Computed values

Crystal, Case, Functional, Remark, "Segregation energy from its most stable form, which pushes one Ni off its site into an interstice, in bulk NiSi (negative if bound) (most stable site) [eV]"
O interstitial at the (101) twin boundary in MnP-type NiSi, one segregated atom for every 1.01 nm² of boundary, DFT-PBEsol, not checked against measurements, -1.75